wet chemical oxidation of the Ga-P bond in GaP (cluster model GaCl2(H2O)-PH2) by aqueous Br2, with 3 extra water molecules treated explicitly, 1 mol L⁻¹ etchant, oxidation via a multistep mechanism by ωB97M-V/C-PCM//B3LYP-D4 (remark: this method missed its lab check; includes the metal's uptake of water; the metal may hold too few waters) => Gibbs energy of the intermediate relative to the separated reactants (with the bond whole and no new group other than water on the metal after the oxidant has split, 25 °C) -165.5 kJ/mol